First-principles data

With r2SCAN+U+rVV10, we obtain for SrCu₃Sn₄O₁₂ (Im3̄) a D_calc of 6.94 g/cm^3 and a formation energy ΔE_cp relative to the most competing phases of 3 meV/atom. With r²SCAN, we obtain for delta-NiIn (Pm-3m) a D_calc of 9.54 g/cm^3, a formation energy ΔE_cp relative to the most competing phases of 110 meV/atom, an E_coh of 3.62 eV atom⁻¹ and a Fermi-level density of states of 0.43 per eV per atom. With r²SCAN, we obtain for Tl₂TiF₆ (P3̄m1) a D_calc of 6.53 g/cm^3, a formation energy ΔE_cp relative to the most competing phases of -33 meV/atom and an E_coh of 4.57 eV atom⁻¹. Calculations on CaAu₅Zn (I4̄m2) with r²SCAN yield a D_calc of 13.68 g/cm^3, a formation energy ΔE_cp relative to the most competing phases of 0 meV/atom, an E_coh of 3.41 eV atom⁻¹ and a Fermi-level density of states of 0.30 per eV per atom. Calculations on PdGe₂ (Pnnm) with r²SCAN yield a D_calc of 7.92 g/cm^3, a formation energy ΔE_cp relative to the most competing phases of 103 meV/atom, an E_coh of 4.13 eV atom⁻¹ and a Fermi-level density of states of 0.34 per eV per atom. With optB86b-vdW, we obtain for α-Mg₃Bi₂ a D_calc of 5.82 g/cm^3, a formation energy ΔE_cp relative to the most competing phases of -47 meV/atom and a Fermi-level density of states of 0.04 per eV per atom. In experiments on it, the density is 5.945 g/cm³ (298 K). With r2SCAN+rVV10, we obtain for BaBS₃ (P1) a D_calc of 3.24 g/cm^3, a formation energy ΔE_cp relative to the most competing phases of 53 meV/atom and an E_coh of 4.82 eV atom⁻¹. Calculations on Ruddlesden–Popper Nd₂Ti₂O₅S₂ with r2SCAN+rVV10 yield a D_calc of 5.13 g/cm^3 and a formation energy ΔE_cp relative to the most competing phases of -25 meV/atom. With r2SCAN+rVV10, we obtain for ZnGa₂GeN₄ (Pmn2₁) a D_calc of 6.11 g/cm^3, a formation energy ΔE_cp relative to the most competing phases of -1 meV/atom and an E_coh of 4.40 eV atom⁻¹. With r2SCAN+rVV10, we obtain for BaSnF6 (R-3) a D_calc of 5.41 g/cm^3, a formation energy ΔE_cp relative to the most competing phases of -121 meV/atom and an E_coh of 4.80 eV atom⁻¹. With r2SCAN+rVV10, we obtain for Cd₂SbTe (P6̄m2) a D_calc of 7.24 g/cm^3, a formation energy ΔE_cp relative to the most competing phases of 198 meV/atom, an E_coh of 2.09 eV atom⁻¹ and a Fermi-level density of states of 0.32 per eV per atom. With r²SCAN, we obtain for CsNa₆Hg₄ (P4/mmm) a D_calc of 4.33 g/cm^3, a formation energy ΔE_cp relative to the most competing phases of 53 meV/atom, an E_coh of 0.97 eV atom⁻¹ and a Fermi-level density of states of 0.36 per eV per atom.